{"compound": "KCuAl2Se4", "space_group": "Ama2", "method": "r²SCAN+rVV10", "energy separation between the highest and second-highest valence bands at the VBM k-point [eV]": 0.85, "minimum interband spacing to the next-higher band over near-edge electron states [eV]": 0.40, "smallest energy separation to the next band among states near the valence band maximum [eV]": 0.52}
{"compound": "NaTlS2O6", "space_group": "R3m", "method": "r²SCAN", "volume per atom [Å³/atom]": 16.6}
{"compound": "ordered Mg0.5Cd0.5CuSb", "space_group": "P-4m2", "method": "r²SCAN", "ρ(300 K) [μΩ-cm]": 20.7}
{"compound": "double perovskite Sr2CdWO6", "space_group": "P21/c", "method": "r²SCAN", "volume per atom [Å³/atom]": 13.7}
{"compound": "MgAl2Te4", "space_group": "I-4", "method": "r²SCAN+rVV10", "total magnetic moment per atom [Bohr magnetons per atom]": 0.00}
{"compound": "Th2SnTe", "space_group": "R-3m", "method": "r²SCAN", "decomposition energy ΔE_d (compound minus competing phases) [meV/atom]": 15, "electronic density of states at the Fermi level N(E_F) [per eV per atom]": 0.76}
{"compound": "BaNiP", "space_group": "P63/mmc", "method": "r²SCAN+rVV10", "volume per atom [Å³/atom]": 21.7}
{"compound": "Nb2AuC", "space_group": "P63/mmc", "method": "r²SCAN", "formation energy per atom [eV/atom]": -0.47}